{"compound": "TiB2", "space_group": "P6/mmm", "system": "Mn migration by the interstitial mechanism", "method": "optB86b-vdW on r2SCAN geometries", "remark": "not checked against measurements; may not be converged with the cell's size", "solution energy at the highest saddle (against bulk Mn) [eV]": 8.46}